DFT results

r2SCAN+rVV10 gives GaN(10-10) with F singly capping each top Ga and H singly capping each top N, after replacing 4.1 N per nm² with 3 F each (surface unit cell of 0.99 nm²) (remark: from a provisional projection) a mean pre-modification ICOHP of the unbroken back bonds to N for a lifted surface Ga atom that binds 2 added F of -5.68 eV and a ⟨ICOHP⟩ of intact Ga–N back bonds after modification (lifted surface Ga carrying 2 added F) of -4.70 eV.